Crystal  Space group  Functional  Lowest zone-center optical phonon frequency (negative if imaginary) [1/cm]
tetragonal Mo2Ag2NiAl3  P4mm  PET-OMat-S (machine-learned potential)  91.17